Computed values

Calculations on Ga on Al's site next to Si on Al's site in wurtzite AlN (P63mc) (charge +1, C1 symmetry) with PBEsol at r2SCAN's lattice yield a mean distance from Si to 4 N neighbours (for the defect's Si) of 1.778 Å. With RPBE at r2SCAN's lattice, we obtain for Si on Ga's site next to Zn on Ga's site in wurtzite GaN (P63mc) (charge 0, C1 symmetry) a mean distance from Si to 4 N neighbours (for the defect's Si) of 1.778 Å.